DFT results

[DFT-PBEsol] cubic RhMoTaTi (F-43m), manganese on the molybdenum site, 1 in 8: unit-cell edge length a = 6.240 Å, average distance from the impurity site to the 8 nearest atoms = 2.675 Å, ΔV_atom/V_atom = -0.820 %
[DFT-r2SCAN] trigonal Mo2NbTaC2 (P3m1), neutral carbon vacancy (next to 3 Mo and 3 Nb), 24-atom cell: DOS near EF (about ±0.4 eV) = 0.510 states/eV per atom
[rVV10] trigonal CoMn2O6 (P-31m), freestanding sheet, 2 layers: total magnetic moment per atom = 0.7 μ_B/atom
[HSE06+D3(BJ)] YGaI (P-3m1): DOS near EF (about ±0.2 eV) = 0.150 states/eV per atom
[DFT-r2SCAN] AgMnSe2 (P-3m1), neutral Se vacancy, 36-atom cell: DOS near EF (about ±0.4 eV) = 0.368 states/eV per atom, spin polarization P close to the Fermi level = 77.63 %, M_tot per cell = 36.48 Bohr magnetons, largest local spin magnetic moment μ_spin = 4.272 Bohr magnetons
[AM05] trigonal Bi2AgPt (P-3m1), antimony on the bismuth site, 1 in 18: DOS near EF (about ±0.4 eV) = 0.380 states/eV per atom
[DFT (LDA)] PtCu3 (Pm-3m), Si substituting for Pt, 1 in 8 (remark: doubtful: it includes the strain energy of another functional's geometry): substitution energy = -0.4 eV
[BEEF-vdW] hexagonal In2CoZr6 (P-62m): enthalpy of formation = -0.2 eV/atom